First-principles data

Calculations on TaNb2WO8 (space group Cmm2) with DFT (LDA) yield a cell volume per atom of 11.5 Å³ per atom.